DFT results

crystal & case & theory & remark & result \\
\hline
H-free amorphous silicon oxycarbide with 9 at.% C (Si$_{42}$C$_{10}$O$_{64}$ model) & reaction Si-C + CH3OH → Si-OCH3 + H-C of one molecule with one Si-C bond, 3-bond average, typical sites & PBE0-D3(BJ) on r²SCAN+rVV10 geometries & barely checked against measurements; the glass is a bond-switching model; probably about 0.2 eV too low, to judge by coupled cluster on molecules & transition-state energy relative to the gas-phase molecule and pristine glass 2.77 eV \\
LaF$_{3}$ (0001) & ligand transfer F* + SiF2Cl2 → Cl* + SiF3Cl, which hands Cl to a top La atom (originally bonded to 9 F), surface unit cell of 1.33 nm² & r²SCAN+rVV10 & this method missed its lab check on barriers; a higher saddle may lie on the way; other bonds change too; the saddle covers only a later part of the step & energy of the transition state relative to the isolated reactants -0.44 eV \\
β-Si3N4(0001) with 6.0 NH2 and 6.0 NH per nm² & reaction N-WF3(NH2)2* + NH3 → N-WF2(NH2)3* + HF (co-reactant's ligand exchange; following N-H* + WF6 → N-WF5* + HF and then N-WF5* + NH3 → N-WF4(NH2)* + HF and then N-WF4(NH2)* + NH3 → N-WF3(NH2)2* + HF; the grafted W is bonded to one N of the surface; one surface proton has also moved), 1.50 nm² cell & HSE06-D3(BJ)//r²SCAN+rVV10 & r2SCAN+rVV10 missed its lab check on barriers; a higher saddle may lie on the way & ΔE‡ relative to separated reactants 0.45 eV; reverse barrier from an intermediate 0.76 eV \\
(111) surface of germanium with one H atop every top-layer Ge atom & etch step I(g) → I (on the site's own Ge), with none of the surface's bonds parted (the first reaction of I• near the Ge-Ge back bond of (*Ge)3GeI), surface unit cell of 1.25 nm² & rev-vdW-DF2//r²SCAN+rVV10 & r2SCAN+rVV10 missed its lab check on barriers; a barrierless path may exist; a lower path may exist; another bond may react more easily; its electronic state is in doubt; semilocal DFT tends to lower or remove radicals' barriers; the saddle may be that of another motion; without the halogen atom's spin-orbit coupling & energy of the transition state relative to the isolated reactants -0.46 eV \\
amorphous CaMgSi$_{2}$O$_{6}$ network & reaction Si-O + HF → Si-F + H-O of one molecule with one Si-O bond, 2-bond average, typical sites & PBE0-D3(BJ) on r²SCAN+rVV10 geometries & barely checked against measurements; a learned potential made the glass; probably about 0.2 eV too low, to judge by coupled cluster on molecules; the search is unsure in glasses with a metal; many such bonds gave no path; the molecule may have easier ways to react & transition-state energy relative to the gas-phase molecule and pristine glass 0.86 eV \\
porous organosilicate glass (SiCOH) with a CH3:Si ratio of 2:3 (Si$_{27}$C$_{18}$O$_{45}$H$_{54}$ model) & reaction Si-O + CH3OH → Si-OCH3 + H-O of one molecule with one Si-O bond, scission of a representative 1.62 Å bond, with 3 O and 1 C around the attacked silicon and 2 Si subtending 139° at the leaving oxygen & r²SCAN+rVV10 & barely checked against measurements; the glass is a bond-switching model; probably about 0.2 eV too low, to judge by coupled cluster on molecules & transition-state energy relative to the gas-phase molecule and pristine glass 1.48 eV; reaction barrier measured from the molecule's most stable state beside the bond 1.92 eV \\
amorphous GeS$_{2}$ network & reaction Ge-S + H2S → Ge-SH + H-S of one molecule with one Ge-S bond, 3-bond average, typical sites & rev-vdW-DF2 on r²SCAN+rVV10 geometries & barely checked against measurements; a learned potential made the glass; probably about 0.2 eV too low, to judge by coupled cluster on molecules & transition-state energy relative to the gas-phase molecule and pristine glass 1.06 eV; reaction barrier measured from the molecule's most stable state beside the bond 0.88 eV \\
non-crystalline SiOₓ of composition x = 1.75 (Si$_{40}$O$_{70}$ cell) & reaction Si-Si + HBr → Si-Br + H-Si of one molecule with one Si-Si bond, one bond (d = 2.3 Å) picked for its low-lying product, attacked Si with 3 O and 1 Si neighbours, leaving Si with 3 O and 1 Si neighbours at 110°, 110°, 111° to the bond & rev-vdW-DF2 on r²SCAN+rVV10 geometries & barely checked against measurements; the glass is a bond-switching model; other bonds change too; probably about 0.2 eV too low, to judge by coupled cluster on molecules & transition-state energy relative to the gas-phase molecule and pristine glass 2.35 eV; reaction barrier measured from the molecule's most stable state beside the bond 1.20 eV \\
amorphous SrTiO3 & reaction Ti-O + H2 → Ti-H + H-O of one molecule with one Ti-O bond, at one 1.8 Å bond picked as typical, with the attacked Ti bonded to 4 O, and the leaving O to 1 Ti and 4 Sr at angles of 83°, 86°, 106° and 120° to the bond & PBE0-D3(BJ) on r²SCAN+rVV10 geometries & barely checked against measurements; a learned potential made the glass; other bonds change too; probably about 0.2 eV too low, to judge by coupled cluster on molecules; the search is unsure in glasses with a metal; reducing the cations instead may be far more favourable; the attacked bond doesn't fully break & transition-state energy relative to the gas-phase molecule and pristine glass 1.72 eV; reaction barrier measured from the molecule's most stable state beside the bond 1.89 eV \\
amorphous GeSe network & reaction Ge-Ge + CH3OH → Ge-OCH3 + H-Ge of one molecule with one Ge-Ge bond, at one typical 2.6 Å bond, attacked Ge bonded to 3 Se and 1 Ge, leaving Ge bonded to 2 Se and 1 Ge at 94° and 103° to the bond & PBE0-D3(BJ) on r²SCAN+rVV10 geometries & barely checked against measurements; a learned potential made the glass; probably about 0.2 eV too low, to judge by coupled cluster on molecules; the attacked bond doesn't fully break & transition-state energy relative to the gas-phase molecule and pristine glass 2.36 eV; reaction barrier measured from the molecule's most stable state beside the bond 2.25 eV \\
amorphous Zr$_{2}$Al$_{2}$O$_{7}$ network & reaction Zr-O + NH3 → Zr-NH2 + H-O of one molecule with one Zr-O bond, one representative bond of length 2.17 Å between the attacked Zr (bound to 8 O) and the departing O (bound to 1 Al and 2 Zr, at 97° and 112° to the bond) & PBE0-D3(BJ) on r²SCAN+rVV10 geometries & barely checked against measurements; a learned potential made the glass; other bonds change too; probably about 0.2 eV too low, to judge by coupled cluster on molecules; the search is unsure in glasses with a metal; the attacked bond doesn't fully break & transition-state energy relative to the gas-phase molecule and pristine glass 3.69 eV \\
SiO$_{2}$ (amorphous, Si:OH = 6:1, model formula Si$_{36}$O$_{75}$H$_{6}$) & reaction Si-OH + CH3OH → Si-OCH3 + H2O of one molecule with one Si-OH bond, search over bonds of this kind, lowest result & PBE0-D3(BJ) on r²SCAN+rVV10 geometries & barely checked against measurements; the glass is a bond-switching model; probably about 0.2 eV too low, to judge by coupled cluster on molecules & transition-state energy relative to the gas-phase molecule and pristine glass 0.59 eV \\
amorphous SiC:H dielectric whose H atomic fraction is 42% (represented by Si$_{40}$C$_{44}$H$_{60}$) & reaction Si-C + HBr → Si-Br + H-C of one molecule with one Si-C bond, search over bonds of this kind, lowest result & rev-vdW-DF2 on r²SCAN+rVV10 geometries & barely checked against measurements; the glass is a bond-switching model; probably about 0.2 eV too low, to judge by coupled cluster on molecules & transition-state energy relative to the gas-phase molecule and pristine glass 0.48 eV \\
amorphous La$_{2}$Hf$_{2}$O$_{7}$ network & reaction Hf-O + H2 → Hf-H + H-O of one molecule with one Hf-O bond, at one 1.98 Å bond between the attacked Hf (bonded to 6 O) and the leaving O (bonded to 1 Hf and 2 La, at 106° and 128° to the bond), selected for its low transition state & rev-vdW-DF2 on r²SCAN+rVV10 geometries & barely checked against measurements; a learned potential made the glass; other bonds change too; probably about 0.2 eV too low, to judge by coupled cluster on molecules; the search is unsure in glasses with a metal; the attacked bond doesn't fully break; the energy may include a settling of the glass & transition-state energy relative to the gas-phase molecule and pristine glass 1.04 eV \\
amorphous Si$_{2}$N$_{2}$O surface with 1.7 NH$_{2}$/nm², 3.4 OH/nm² and 3.4 NH/nm² & etch step (*NH)2(*O)SiF + HCl(g) → (*NH)(*O)SiClF + *NH2 (HCl breaking the Si-N back bond), Si site with initial bond lengths Si–F 1.59 Å, Si–O 1.64 Å, Si–N 1.69 and 1.71 Å, 1.71 Å bond cleaved, 1.18 nm² cell & r²SCAN+rVV10 & this method missed its lab check on barriers; a higher saddle may lie on the way; its edge-sharing tetrahedra may be unusually reactive; one patch of a glass that a learned potential made; one site of one small amorphous model; the saddle covers only a later part of the step; the surface is metastable, as it has a lower form & E(TS) − E(separated reactants) 0.13 eV \\
amorphous SiOCN with 11% H (modelled as Si40O40N18C10H14) & reaction Si-C + HCl → Si-Cl + H-C of one molecule with one Si-C bond, lowest found in a search over such bonds & PBE0-D3(BJ) on r²SCAN+rVV10 geometries & barely checked against measurements; the glass is a bond-switching model; probably about 0.2 eV too low, to judge by coupled cluster on molecules; includes a lasting rearrangement of the glass; a higher saddle may lie on the way & transition-state energy relative to the gas-phase molecule and pristine glass 0.63 eV \\